{"compound": "Mo3Si (trimolybdenum silicide)", "space_group": "Pm-3n", "system": "vacancy-mediated migration of zirconium, Mo-substitutional, in a pair with V_Mo, rich limits at Δμ_i = 0 or zero vacancy formation energy, whichever is reached first, without other compounds", "method": "optB86b-vdW on r2SCAN geometries", "remark": "the same calculation in r2SCAN missed its lab check; diffusion in real samples may be far faster", "Q with thermal equilibrium vacancies (Mo-rich limit) [eV]": 5.04, "Q with thermal equilibrium vacancies (Si-rich limit) [eV]": 4.63}
{"compound": "RhAl (rhodium aluminide)", "space_group": "Pm-3m", "system": "vacancy-mediated migration of zinc, Al-substitutional, in a pair with V_Al, rich limits at Δμ_i = 0 or zero vacancy formation energy, whichever is reached first, without other compounds", "method": "optB86b-vdW on r2SCAN geometries", "remark": "the same calculation in r2SCAN missed its lab check; diffusion in real samples may be far faster", "Q with thermal equilibrium vacancies (Rh-rich limit) [eV]": 2.03, "Q with thermal equilibrium vacancies (Al-rich limit) [eV]": 3.76}
{"compound": "TiSi (titanium monosilicide)", "space_group": "Pnma", "system": "vacancy-mediated migration of molybdenum, Ti-site substitution plus Ti vacancy, b < c < a cell convention, element-rich limits at the elemental phases or spontaneous vacancy onset, ignoring other compounds", "method": "RPBE on r2SCAN geometries", "remark": "the same calculation in r2SCAN missed its lab check; diffusion in real samples may be far faster", "Q with thermal equilibrium vacancies (Ti-rich limit) [eV]": 6.45, "Q with thermal equilibrium vacancies (Si-rich limit) [eV]": 4.97}
{"compound": "Ni2Si (dinickel silicide)", "space_group": "Pnma", "system": "vacancy-mediated migration of beryllium, substitutional on the Ni site, paired with a Ni vacancy, b < a < c setting, chemical potentials limited by the elemental phases or spontaneous vacancy formation, competing compounds neglected", "method": "optB86b-vdW on r2SCAN geometries", "remark": "the same calculation in r2SCAN missed its lab check; diffusion in real samples may be far faster", "Q with thermal equilibrium vacancies (Ni-rich limit) [eV]": 2.16, "Q with thermal equilibrium vacancies (Si-rich limit) [eV]": 1.35}